| crystal | space group | case | functional | cubic-to-harmonic force ratio in percent at classical thermal displacements | percentage contribution of four-phonon processes to the scattering of heat-carrying phonons | coherences' conductivity κC as a percentage of total lattice thermal conductivity |
|---|---|---|---|---|---|---|
| triclinic NiV2O6 | - | at 300 kelvin | r2SCAN+U | 15 | 5 | 9 |
| RbNdP4O12 | C2/c | at 300 K | DFT (r2SCAN) | 13 | 17 | 26 |
| orthorhombic Mg2PdO4 | Cmmm | at 600 kelvin | DFT (r2SCAN) | 20 | 11 | 4 |
| tetragonal Zr2ON2 | I4/mmm | at 300 kelvin | DFT (r2SCAN) | 12 | 13 | 1 |